Calculated properties

ScPtGa [Pnma, orthorhombic], single-crystalline, specularity parameter p = 0, average over crystal orientations / PBEsol + a Boltzmann size-effect model (remark: not checked against measurements; its bulk resistivity comes from a calculation that missed its lab check) / electrical resistivity at T = 295 K for a square cross-section interconnect line with 5 nm width 63.2 μΩ·cm / electrical resistivity at T = 295 K for a square cross-section interconnect line with 10 nm width 46.8 μΩ·cm / electrical resistivity at T = 295 K for a square cross-section interconnect line with 20 nm width 38.7 μΩ·cm / electrical resistivity at T = 295 K for a square cross-section interconnect line with 50 nm width 34.1 μΩ·cm
CaNiIn4 [Cmcm, orthorhombic], (011)-oriented single crystal, current in the (011) plane at 90° to [100], completely diffuse boundary scattering at the surfaces / r2SCAN + a Boltzmann size-effect model (remark: not checked against measurements; its bulk resistivity comes from a calculation that missed its lab check) / electrical resistivity at T = 295 K for a square cross-section interconnect line with 5 nm width 65.2 μΩ·cm / electrical resistivity at T = 295 K for a square cross-section interconnect line with 10 nm width 42.2 μΩ·cm / electrical resistivity at T = 295 K for a square cross-section interconnect line with 20 nm width 30.7 μΩ·cm
TaIr [Pmma], (100) top surface, current in that plane and perpendicular to [010], single crystal with fully diffuse surfaces / PBEsol + a Boltzmann size-effect model (remark: not checked against measurements; its bulk resistivity comes from a calculation that missed its lab check; the lattice has imaginary phonons at 295 K in one or more functionals) / electrical resistivity at T = 295 K for a square cross-section interconnect line with 5 nm width 39.1 μΩ·cm / electrical resistivity at T = 295 K for a square cross-section interconnect line with 10 nm width 32.3 μΩ·cm / electrical resistivity at T = 295 K for a square cross-section interconnect line with 20 nm width 29.0 μΩ·cm
monoclinic CoGe [C2/m], averaged over orientations, single crystal with fully diffuse surfaces / r2SCAN + a Boltzmann size-effect model (remark: not checked against measurements; its bulk resistivity comes from a calculation that missed its lab check) / electrical resistivity at T = 295 K for a square cross-section interconnect line with 5 nm width 75.6 μΩ·cm / electrical resistivity at T = 295 K for a square cross-section interconnect line with 10 nm width 53.0 μΩ·cm / electrical resistivity at T = 295 K for a square cross-section interconnect line with 20 nm width 41.6 μΩ·cm / electrical resistivity at T = 295 K for a square cross-section interconnect line with 50 nm width 34.9 μΩ·cm